Calculated properties

Crystal & Space group & Case & Functional & Remark & Result \\
\hline
amorphous InGaO_x (In/Ga = 3/1) & - & O atom (bonded to 1 In and 2 Ga; 3.18 Å from the defect) at interstitial H (charge +1; as a hydroxyl; nearest metals Ga at 2.4 Å, In at 2.5 Å, Ga at 2.5 Å, In at 2.6 Å and In at 3.3 Å) & r2SCAN meta-GGA & such values missed their lab check; a learned potential made the glass & quadrupole coupling C_Q of ¹⁷O 5.19 MHz; field-gradient asymmetry η 0.58 \\
amorphous In-Zn oxide (In:Zn = 1:5) & - & O atom (bonded to 2 In and 2 Zn; 3.27 Å from the defect) at an O vacancy holding one H (charge +1; as H on metal; the missing O was bonded to 3 In; nearest metals In at 2.1 Å, In at 2.2 Å, In at 2.9 Å, In at 3.5 Å and Zn at 3.6 Å) & r2SCAN meta-GGA & such values missed their lab check; a learned potential made the glass & quadrupole coupling C_Q of ¹⁷O 2.08 MHz; field-gradient asymmetry η 0.47 \\
baddeleyite-type HfO₂ & - & point defect Cᵢ, chemical potentials referenced to the elemental phases & rev-vdW-DF2 with HSE06 band edges & a lower state may be missing; not checked against measurements & formation energy with Fermi level in mid gap 4.62 eV; most stable charge with Fermi level in mid gap 2 e \\
gas-phase dissociative electron attachment e⁻ + ZnMe(OiPr) → ZnMe + OiPr⁻ & - & - & B2GP-PLYP-D3(BJ)//ωB97X-D3(BJ) & not checked against measurements & thermochemical threshold energy at 0 K 2.08 eV \\
short-circuited RhAl(110)/Hf₀.₅Zr₀.₅O₂(001)/RhAl(110) capacitor with a ferroelectric Pca2_1 film & - & 8 cation planes thick, ordered alloy, CsCl-type RhAl strained to fit the film, abrupt single-domain model, polarization counted from cubic fluorite, planes counted from the interface that the polarization points away from & r2SCAN+rVV10 & not checked against measurements & mean cation Bader charge in cation plane 1 2.52 e; mean cation Bader charge in cation plane 2 2.67 e; mean cation Bader charge in cation plane 3 2.67 e; mean cation Bader charge in cation plane 4 2.67 e; mean cation Bader charge in cation plane 5 2.67 e; mean cation Bader charge in cation plane 6 2.67 e \\
RuO₂(OH) → RuO(OH) + O (gas phase) & - & - & r2SCAN-D4//ωB97X-D3(BJ) & not checked against measurements; a ground state's spin is unsure & bond dissociation energy at 0 K 5.39 eV \\
2×1-reconstructed Si(100) with both atoms of each dimer terminated by one H apiece & - & BCl3 adsorbed, 1.18 nm² supercell & rev-vdW-DF2//r2SCAN+rVV10 & not checked against measurements & molecular adsorption energy (negative if bound) -0.26 eV \\
quartz-type GeO₂ & - & point defect V_O, charge 0, atom: O with 2 Ge at 1.75 to 1.77 Å, 2.9 Å from the defect & HSE06 ΔSCF on r2SCAN geometries & such values missed their lab check & core-level O 1s binding-energy shift (relative to the perfect crystal) -0.37 eV \\
the aqueous cleavage of the Si-N bond of Si(OH)3-N(SiH3)2 (a cluster model of silicon nitride) by HF with acetic acid & - & 3 further explicit waters, etchant at 1 mol/L, its parts already together, an alternative to the lowest path found, associative path & r2SCAN-D4/SMD//B3LYP-D4 & this method missed its lab check; ωB97M-V's Si-N barriers are far below those from measured etch rates & Gibbs energy barrier at 25 °C (largest rise from the reactants or any minimum reached first) 60.5 kJ/mol \\
gaseous ZnCpCl & - & name: chloro(cyclopentadienyl)zinc & PBE0-D3(BJ)//ωB97X-D3(BJ) & not checked against measurements & vertical ionization energy 9.00 eV; adiabatic ionization energy (the cation is rearranged) 8.43 eV; adiabatic electron affinity (the anion is rearranged) 0.69 eV; anion vertical detachment energy (the anion is rearranged) 2.33 eV \\
Ru(dmpd)2 adsorbed on Ru(10-15) & - & dmpd: 2,4-dimethylpentadienyl & r2SCAN+rVV10//rev-vdW-DF2 & the same calculation in rev-vdW-DF2 missed its lab check on binding energies; some starts fell apart, so it may be short-lived & harmonic free energy of adsorption at 10 Pa (200 °C) -4.14 eV; harmonic free energy of adsorption at 10 Pa (300 °C) -3.85 eV; harmonic free energy of adsorption at 10 Pa (400 °C) -3.56 eV \\
α-cristobalite SiO₂(101) with 4.9 Q³ silanols/nm² & - & Si atom (in a molecule with no bond to the surface; bonded to H and 3 N) of intact adsorbed SiH(NMe2)3, surface concentration Γ = 0.61 nm⁻² & HSE06 ΔSCF on r2SCAN+rVV10 geometries & not checked against measurements & core-level Si 2p3/2 binding-energy shift (relative to Si bonded to H and 3 N in gaseous SiH(NMe2)3) 0.06 eV \\
a shorted capacitor of tetragonal (P4mm) PbTiO3 (001) between RuO2-ended SrRuO3(001) electrodes & - & 21 cation planes thick, ending in PbO, cubic perovskite SrRuO3 strained to fit the film, abrupt single-domain model, planes counted from the interface that the polarization points away from & r2SCAN+rVV10 & not checked against measurements & density of states at the Fermi level in cation plane 19 0.0031 per eV per cation; density of states at the Fermi level in cation plane 20 0.031 per eV per cation; density of states at the Fermi level in cation plane 21 0.11 per eV per cation \\
bixbyite In₂O₃ & Ia-3, cubic & point defect Liᵢ, q = +1, n_def = 1 × 10²⁰ cm⁻³, no scattering by free carriers & HSE06 (partly with r2SCAN force constants) + T-matrix and Boltzmann transport & the same calculation in r2SCAN missed its lab check on dopants that give free carriers; the defect's scattering is probably a little low & reduction of the lattice thermal conductivity at 300 K 6.1 %; added thermal resistivity at 300 K 5.1 m K/kW \\
an intermediate of the gas-phase ligand exchange AlH(CH3)2 + AlI3 → AlH(CH3)I + Al(CH3)I2 & - & singlet, with both the old and the new bonds & ωB97X-D3(BJ) & - & Al-C distance (bond that the reaction forms) 2.06 Å; Al-C Mayer bond order (bond that the reaction forms) 0.76 \\
bare W(110) slab & - & tricarbonyl(trimethylenemethane)ruthenium adsorbed on a full inhibitor layer of pyridine (bound by pyridine → C5H4N* + ½ H2; 4.7 per nm²), less one molecule per cell,, 1.48 nm² supercell, gas pressure 10 Pa & transition-state theory on optB88-vdW//r2SCAN+rVV10 & not checked against measurements; with estimated vibrations & log10 of the equilibrium fractional coverage by the intact molecule, ignoring reactions (250 °C) -7.2 \\
wurtzite BeO & P6₃mc, hexagonal & point defect P_Be, defect charge of +3 & HSE06 hybrid DFT & from a small supercell, whose images affect the defect strongly; the force constants are rough & on-site force constant of P (softest direction) 61.5 eV/Å²; on-site force constant of P (intermediate direction) 66.4 eV/Å²; on-site force constant of P (stiffest direction) 66.4 eV/Å² \\
Al(111) (clean surface) & - & surface Al atom (bonded to 9 Al, and to Cl of the adsorbate; 0.2 Å above the adsorbate-free surface's top heavy atom; one of 2 alike) beside intact adsorbed SiH2Cl2, surface concentration Γ = 0.91 nm⁻² & RPBE ΔSCF on r2SCAN+rVV10 geometries & its lab check passed, but had no case like this; partly dissociated, with a bond stretched by over 18%; at best metastable, as a reacted form is lower & core-level Al 2p3/2 binding energy (from the Fermi level, calibrated to one measured line) 73.07 eV; core-level Al 2p3/2 binding-energy shift (relative to the substrate's own line) 0.43 eV \\
gas-phase dissociative ionization e⁻ + TiEt → Ti⁺ + C2H5 + 2 e⁻ & - & - & CCSD(T)//ωB97X-D3(BJ) & not checked against measurements & thermochemical threshold energy at 0 K 8.85 eV \\
SiH adlayer on the Si-terminated Mo₅Si₃(110) surface & - & surface cell area 1.01 nm² & RPBE//rev-vdW-DF2 & not checked against measurements; lies above a mixture of thinner and denser layers in rev-vdW-DF2 & mean formation energy per adsorbate (4.0 per nm², against SiH4(g) and H2(g)) -0.16 eV \\
bare NiAl(110) & - & reaction H2 → H* + H*, 0.92 nm² cell, gas at 10 Pa & transition-state theory on optB88-vdW//r2SCAN+rVV10 & r2SCAN+rVV10 missed its lab check on barriers; assumes that the H is carried off & log10 of the net rate per site in s⁻¹, ignoring competing reactions (150 °C) -0.2; log10 of the net rate per site in s⁻¹, ignoring competing reactions (250 °C) 0.5; log10 of the net rate per site in s⁻¹, ignoring competing reactions (350 °C) 1.0; log10 of the net rate per site in s⁻¹, ignoring competing reactions (450 °C) 1.3 \\
amorphous In-Ga-Zn oxide (In:Ga:Zn = 4:1:1) & - & In atom (with a share of the trapped electrons; neighbours O at 2.13, 2.20, 2.21 and 2.40 Å; nearest metal Ga at 2.66 Å; 1.93 Å from the defect) at an O vacancy (charge 0; the missing O was bonded to 1 In and 2 Ga; nearest metals Ga at 1.4 Å, In at 1.9 Å, Ga at 2.0 Å, In at 3.5 Å and In at 3.6 Å) & HSE06 ΔSCF on r2SCAN geometries & not checked against measurements; a learned potential made the glass & core-level In 3d binding-energy shift (relative to its element's mean in the defect-free film) -0.50 eV \\
atomic cobalt adsorbed as a layer on Si-terminated CoSi₂(111) & - & surface cell area 1.12 nm² & RPBE//rev-vdW-DF2 & not checked against measurements; the surface itself rearranges; at best metastable in rev-vdW-DF2; lies above a mixture of thinner and denser layers in rev-vdW-DF2 & mean formation energy per adsorbate (21.5 per nm², against Co(s)) 0.26 eV \\
gas-phase reaction SeHCl → SeCl + H & - & - & PBE0-D3(BJ) & - & bond dissociation enthalpy at 298 K 289.3 kJ/mol; reaction entropy at 298 K and 1 bar 96 J/(mol K) \\